We ran r2SCAN molecular dynamics on the recoil ejection of HfF4 from the surface of initially bare monoclinic HfO2(-111), then modified (O replaced by 2 F: 5.3 per nm²) (kick along the outward normal to the group HfF4 as a whole with ligands that it shared with its neighbours, which has 3 Hf-O, 1 Hf-F and 4 F-Hf bonds to the surface and whose Hf lies 1.86 Å below the highest atom, 1.31 nm² cell at 0 K, one trajectory after a recoil of 15.76 eV, the departing fragment being the kicked atoms with any ligands that hung on them, less any that have broken away) (remark: may be off, as the trajectory didn't conserve energy well) and found that its restoring force on the departing fragment at 153.32 fs is 1.61 eV/Å, its restoring force on the departing fragment at 189.13 fs is 0.99 eV/Å, its restoring force on the departing fragment at 228.13 fs is 0.83 eV/Å and its restoring force on the departing fragment at 272.27 fs is 0.30 eV/Å. When the recoil ejection of SiF from the surface of (100)-oriented Si slab with a 2×1 reconstruction and every dimer atom singly terminated by F (kick 50° from the outward normal at a random open azimuth to the group SiF as a whole, which has 3 Si-Si bonds to the surface and whose Si lies 1.51 Å below the highest atom, 1.18 nm² cell at 0 K, one trajectory after a recoil of 7.925 eV, the departing fragment being the kicked atoms with any ligands that hung on them, less any that have broken away) is calculated with r2SCAN molecular dynamics (remark: may be off, as the trajectory didn't conserve energy well), the restoring force on the departing fragment at 226.94 fs is 1.74 eV/Å and the restoring force on the departing fragment at 282.51 fs is -3.00 eV/Å. When the recoil ejection of Cu from the surface of (111)-oriented copper with 27.3 × 10¹⁴ hydrogen atoms/cm² added to its bare surface (kick along the outward normal to the Cu atom, which has 9 Cu-Cu and 4 Cu-H bonds to the surface and lies 0.98 Å below the highest atom, 0.66 nm² cell at 0 K, one trajectory after a recoil of 6.027 eV, the departing fragment being the kicked atoms with any ligands that hung on them, less any that have broken away) is calculated with r2SCAN molecular dynamics (remark: may be off, as the trajectory didn't conserve energy well), the restoring force on the departing fragment at 104.25 fs is 1.14 eV/Å, the restoring force on the departing fragment at 129.84 fs is 0.34 eV/Å, the restoring force on the departing fragment at 161.63 fs is -0.20 eV/Å, the restoring force on the departing fragment at 194.51 fs is 0.21 eV/Å and the restoring force on the departing fragment at 229.21 fs is 0.41 eV/Å. When the recoil ejection of SiO2 from the surface of H-terminated Si0.5Ge0.5(100)-(2×1), one H per dimer atom, with added O at 3.3 nm⁻² (E_kick = 16.15 eV away from the surface along its normal, on SiO2 as a whole incl. bridging ligands, single run, 1 Si-Ge, 1 Si-O and 2 O-Si anchoring bonds, Si 2.69 Å below the topmost atom, 1.22 nm² cell, 0 K, fragment tracked as kicked atoms with attached ligands, dissociated ones removed) is calculated with r2SCAN molecular dynamics, the restoring force on the departing fragment at 83.02 fs is 0.31 eV/Å, the restoring force on the departing fragment at 100.85 fs is 1.43 eV/Å, the restoring force on the departing fragment at 123.35 fs is 2.20 eV/Å and the restoring force on the departing fragment at 157.85 fs is -0.18 eV/Å. When the recoil ejection of Si from the surface of bare (0001) surface of β-Si3N4 in a reconstructed form (kick 50° from the outward normal at a random open azimuth to the Si atom, which has 3 Si-N bonds to the surface and lies 0.66 Å below the highest atom, 1.50 nm² cell at 0 K, one trajectory after a recoil of 22.33 eV, the departing fragment being the kicked atoms with any ligands that hung on them, less any that have broken away) is calculated with r2SCAN molecular dynamics, the restoring force on the departing fragment at 6.87 fs is -0.80 eV/Å, the restoring force on the departing fragment at 13.76 fs is -0.09 eV/Å, the restoring force on the departing fragment at 19.99 fs is 2.55 eV/Å, the restoring force on the departing fragment at 26.7 fs is 4.04 eV/Å, the restoring force on the departing fragment at 34.34 fs is 4.84 eV/Å and the restoring force on the departing fragment at 45.14 fs is 4.84 eV/Å. We ran r2SCAN molecular dynamics on the recoil ejection of GaCl from the surface of non-crystalline InGaZnO4 with OH, rearranged, then with added HCl at an areal density of 1.7 nm⁻² (outward-normal kick to GaCl (3× Ga-O surface bonds, Ga at −1.71 Å relative to the highest atom), 1.16 nm² cell area, 0 K, one trajectory, 9.045 eV recoil, fragment comprising the kicked atoms and ligands that remained bound to them, less any that dissociated) (remark: may be off, as the trajectory didn't conserve energy well; a learned potential made the glass) and found that its restoring force on the departing fragment at 181.3 fs is -0.03 eV/Å, its restoring force on the departing fragment at 238.68 fs is -0.51 eV/Å, its restoring force on the departing fragment at 339.18 fs is -1.84 eV/Å and its restoring force on the departing fragment at 442.68 fs is 0.16 eV/Å. We ran r2SCAN molecular dynamics on the recoil ejection of WO from the surface of initially bare W(110), then modified (added O: 4.7 per nm²) (kick along the outward normal to the group WO as a whole with ligands that it shared with its neighbours, which has 10 W-W, 1 W-O and 2 O-W bonds to the surface and whose W lies 1.15 Å below the highest atom, 0.85 nm² cell at 0 K, one trajectory after a recoil of 16.07 eV, the departing fragment being the kicked atoms with any ligands that hung on them, less any that have broken away) and found that its restoring force on the departing fragment at 14.51 fs is 5.99 eV/Å, its restoring force on the departing fragment at 29.15 fs is 3.39 eV/Å, its restoring force on the departing fragment at 44.85 fs is 4.19 eV/Å, its restoring force on the departing fragment at 62.08 fs is 4.50 eV/Å, its restoring force on the departing fragment at 80.08 fs is 2.68 eV/Å and its restoring force on the departing fragment at 104.08 fs is 3.81 eV/Å. We ran r2SCAN molecular dynamics on the recoil ejection of SiCl2 from the surface of α-quartz SiO2(0001) originally carrying 9.7 geminal silanols per square nanometre, with Cl in place of OH at 6.3 per square nanometre (outward-normal kick to SiCl2 (2× Si-O surface bonds, Si at −3.86 Å relative to the highest atom), 1.44 nm² cell area, 0 K, one trajectory, 27.9 eV recoil, fragment comprising the kicked atoms and ligands that remained bound to them, less any that dissociated) and found that its restoring force on the departing fragment at 66.77 fs is 4.15 eV/Å and its restoring force on the departing fragment at 80.27 fs is -4.72 eV/Å.